DFT results

(001) monoclinic FeNi surface (C2/m, monoclinic), 17.0 Å slab
functional: MACE-MPA-0 (machine-learned potential)
surface energy σ: 2.7 J/m^2

Al (aluminum), (001) face, 10.1 Å slab
functional: MEAM (force field)
surface energy σ: 0.8 J/m^2
experimental value: Al (fcc, Fm-3m): mean surface energy = 1.1 J/m²

(100) tetragonal Al$_4$CuRu surface (I422, tetragonal), 9.0 Å slab
functional: PET-OMat-S (machine-learned potential)
surface energy σ: 1.6 J/m^2

(100) Cu2Sb-type manganese aluminum germanide surface, 5.8 Å slab
functional: DFT-LDA
remark: doubtful: it includes the strain energy of another functional's geometry
surface energy σ: 1.8 J/m^2

(11$\bar{2}$0) layered MoLiO$_2$ surface (R$\bar{3}$m, rhombohedral), 6.9 Å slab
functional: GGA-PBEsol
surface energy σ: 1.9 J/m^2

(010) orthorhombic InSc$_3$YN$_5$ surface (Imm2, orthorhombic), 4.6 Å slab
functional: optB88-vdW
remark: doubtful: it includes the strain energy of another functional's geometry
surface energy σ: 1.2 J/m^2

(001) monoclinic W$_6$Ta surface (C2/m, monoclinic), 21.1 Å slab
functional: GGA-PBE
remark: doubtful: it includes the strain energy of another functional's geometry
surface energy σ: 4.0 J/m^2

(001) orthorhombic gadolinium scandate surface, 5.4 Å slab
functional: GGA-PBEsol
surface energy σ: 1.4 J/m^2

(110) orthorhombic Al$_2$CuIr surface (Cmme, orthorhombic), 10.8 Å slab
functional: SevenNet-l3i5 (machine-learned potential)
surface energy σ: 1.3 J/m^2

(100) orthorhombic InAu$_3$ surface (Pmmn, orthorhombic), 9.4 Å slab
functional: PET-MAD-S 1.6 (machine-learned potential)
surface energy σ: 0.7 J/m^2

PtCdAl2 (P-3m1), (10-10) surface, 3.6 Å film
functional: GGA-PBE
remark: doubtful: it includes the strain energy of another functional's geometry
surface energy σ: 1.0 J/m^2

(010) monoclinic Al$_2$GeSiO$_7$ surface (Cm, monoclinic), 11.8 Å slab
functional: MACE-MPA-0 (machine-learned potential)
surface energy σ: 1.7 J/m^2

(010) monoclinic LiSbSe$_2$ surface (Cm, monoclinic), 11.2 Å slab
functional: GGA-PBEsol
remark: doubtful: it includes the strain energy of another functional's geometry
surface energy σ: 0.2 J/m^2

monoclinic HfSiO$_4$ (hafnium silicate) (P2$_1$/c, monoclinic), (001) face, 10.0 Å slab
functional: SevenNet-l3i5 (machine-learned potential)
surface energy σ: 1.0 J/m^2

NbMo5 (Cmmm), (010) surface, 13.3 Å film
functional: GGA-PBE
remark: doubtful: it includes the strain energy of another functional's geometry
surface energy σ: 2.9 J/m^2

(100) orthorhombic Mo$_2$W surface (Fmmm, orthorhombic), 4.7 Å slab
functional: r²SCAN
surface energy σ: 3.9 J/m^2

(100) FeB-type titanium monosilicide surface, 13.1 Å slab
functional: PET-OMat-S (machine-learned potential)
surface energy σ: 2.3 J/m^2

CuZnAl4 (I422), (100) surface, 6.2 Å film
functional: GGA-PBE
surface energy σ: 0.9 J/m^2

MgO (magnesium oxide), (110) face, 9.0 Å slab
functional: GGA-PBE
surface energy σ: 2.2 J/m^2
experimental value: MgO (Fm-3m): mean surface energy = 1 J/m² (298 K, in vacuum or inert gas)

In3Ga2 (I4/mmm), (100) surface, 5.1 Å film
functional: GGA-PBE
surface energy σ: 0.5 J/m^2

SnS2 (Fd-3m), (001) surface, 5.2 Å film
functional: PET-MAD-S 1.6 (machine-learned potential)
surface energy σ: 0.4 J/m^2

(11$\bar{2}$0) rhombohedral Ta$_3$TiC$_3$ surface (R3m, rhombohedral), 7.7 Å slab
functional: DFT-LDA
surface energy σ: 3.9 J/m^2

(010) orthorhombic AlGa$_2$N$_3$ surface (Imm2, orthorhombic), 14.2 Å slab
functional: PET-OMat-S (machine-learned potential)
surface energy σ: 1.7 J/m^2

(100) tetragonal Ca$_2$Rb$_4$CsAs$_3$ surface (I4/mmm, tetragonal), 8.2 Å slab
functional: PET-OMat-S (machine-learned potential)
surface energy σ: 0.2 J/m^2